When Nd2 O7 Pb2 in Fd$\bar{3}$m (temperature: 300, mass of: Nd, mass: 300.0) is calculated with Boltzmann equation in r²SCAN, with Nd's mass set to 300, the κ$_l$,avg (300 K, BTE, r2SCAN, mass of one element modified) is 4.98 W/m·K, the largest eigenvalue of κ$_{lat}$ (r2SCAN, phonon BTE, T = 300 K, one element's mass altered) is 4.98 W/m·K, the lattice thermal conductivity along the least conductive direction at 300 K (BTE, r2SCAN, one element's atomic mass modified) is 4.98 W/m·K, the ratio of maximum to minimum directional lattice thermal conductivity at 300 K from the Boltzmann transport equation with r2SCAN and an altered atomic mass for one element is 1.00, the isotopically pure average lattice thermal conductivity at 300 K (r2SCAN, BTE, one element's mass changed) is 5.00 W/m·K and the mean relative phonon linewidth at 300 K (BTE, r2SCAN, one element's mass changed) is 3.5 %.
We ran DFT (r2SCAN) on Bi1 Mn1 Na1 in P4/nmm and found that its smallest principal value of the conduction-band effective mass tensor is 1.08 m₀, its largest principal value of the conduction-band effective mass tensor is 1.09 m₀, its DOS effective mass of electrons m$_{de}$ is 2.14 m₀, its interband spacing to the next-higher band at the electron band edge is 0.00 eV, its smallest vertical gap to the next band up among states near the conduction band edge is 0.00 eV and its minimum eigenvalue of the hole effective-mass tensor is 0.34 m₀.